With DFT (r2SCAN), we obtain for orthorhombic P2 Sr2 Zn1 in Ibam, No. 72 a calculated band gap of 1.0 eV.

With DFT (r2SCAN), we obtain for cubic Li1 Pb6 Y2 in Fm-3m, No. 225 a formation energy of -0.2 eV per atom.

With DFT (r2SCAN), we obtain for rhombohedral Ba4 Mg3 Sn20 in R3m, No. 160 a magnetic moment of 0.0 μB per atom.

With hybrid DFT (HSE06), we obtain for monoclinic Be1 Cu1 F4 in P2₁/c, No. 14 a calculated band gap of 5.0 eV.